breakdown of Ru(C2H5)(CO)2 already adsorbed on ruthenium (0001) into Ru(C2H5)(CO)* and CO*
functional: harmonic transition-state theory on r2SCAN+rVV10//rev-vdW-DF2
remark: the same calculation in rev-vdW-DF2 missed its lab check on barriers
log10 of the forward rate constant in s⁻¹ at 200 °C: 11.3
log10 of the forward rate constant in s⁻¹ at 300 °C: 11.5
log10 of the forward rate constant in s⁻¹ at 400 °C: 11.6
log10 of the reverse rate constant in s⁻¹ at 300 °C, per site at unit coverages: 10.0

surface reaction between Al(CH3)3* and MoBr4* giving Al(CH3)3Br* and MoBr3* on molybdenum (110)
functional: harmonic transition-state theory on rev-vdW-DF2
remark: this method missed its lab check on barriers; close to its periodic image, so may depend on the cell's size; only an estimate, as no saddle converged; a reactant or product has no intact minimum
log10 of the site-normalized forward rate constant in s⁻¹ at unit coverages, 200 °C: 9.7
log10 of the site-normalized forward rate constant in s⁻¹ at unit coverages, 300 °C: 10.3
log10 of the site-normalized forward rate constant in s⁻¹ at unit coverages, 400 °C: 10.7